Simulation summary

ZnZrHf3Mg (I4/mmm, No. 139) was studied in r²SCAN, where its polycrystalline longitudinal elastic wave velocity vl equals 3.968 km/s, its isotropic aggregate VS equals 2.165 km/s and its Debye temperature from elastic wave velocities equals 259.8 K.

AlZnLiSc (F-43m, No. 216) was studied in PET-OMAD-S (machine-learned potential), where its polycrystalline longitudinal elastic wave velocity vl equals 5.743 km/s, its isotropic aggregate VS equals 3.360 km/s and its Debye temperature from elastic wave velocities equals 442.4 K.

Sr2Ba4Te5S (Cm, No. 8) was studied in PBEsol, where its polycrystalline longitudinal elastic wave velocity vl equals 3.473 km/s, its isotropic aggregate VS equals 1.977 km/s and its Debye temperature from elastic wave velocities equals 194.5 K.

Within PBEsol, cubic titanium disulphide (Fd-3m, No. 227) is found to have a polycrystalline longitudinal elastic wave velocity vl of 5.314 km/s, an isotropic aggregate VS of 3.066 km/s and a Debye temperature from elastic wave velocities of 383.2 K. Experimentally, TiS2 (P-3m1) has a Debye temperature of 234 K (calorimetric, from T^3 term below 7 K, low-temperature heat capacity).

Within PBEsol, In2CaSiGe (C2/m, No. 12) is found to have a polycrystalline longitudinal elastic wave velocity vl of 4.161 km/s, an isotropic aggregate VS of 2.330 km/s and a Debye temperature from elastic wave velocities of 267.7 K.

Al3TaTi2 (Pmmm, No. 47) was studied in PBEsol, where its polycrystalline longitudinal elastic wave velocity vl equals 6.175 km/s, its isotropic aggregate VS equals 3.511 km/s and its Debye temperature from elastic wave velocities equals 461.6 K.

Within HSE06, In2Zn2Sc3Lu (I4mm, No. 107) is found to have a polycrystalline longitudinal elastic wave velocity vl of 4.425 km/s, an isotropic aggregate VS of 2.531 km/s and a Debye temperature from elastic wave velocities of 302.5 K.

Within PBEsol, AgRuGa (Pmmm) is found to have a polycrystalline longitudinal elastic wave velocity vl of 4.762 km/s, an isotropic aggregate VS of 2.381 km/s and a Debye temperature from elastic wave velocities of 304.7 K.

Within r²SCAN, Zn4ScEu (Pmmm, No. 47) is found to have a polycrystalline longitudinal elastic wave velocity vl of 3.987 km/s, an isotropic aggregate VS of 2.265 km/s and a Debye temperature from elastic wave velocities of 279.8 K.

GaAl3S2Te4 (P1, No. 1) was studied in PBEsol, where its polycrystalline longitudinal elastic wave velocity vl equals 3.358 km/s, its isotropic aggregate VS equals 2.002 km/s and its Debye temperature from elastic wave velocities equals 216.5 K.

Within SevenNet-0 (machine-learned potential), AlNbO4 (F-43m) is found to have a polycrystalline longitudinal elastic wave velocity vl of 7.331 km/s, an isotropic aggregate VS of 2.923 km/s and a Debye temperature from elastic wave velocities of 339.7 K.

InAlSc (F-43m, No. 216) was studied in SevenNet-l3i5 (machine-learned potential), where its polycrystalline longitudinal elastic wave velocity vl equals 4.795 km/s, its isotropic aggregate VS equals 2.132 km/s and its Debye temperature from elastic wave velocities equals 248.5 K.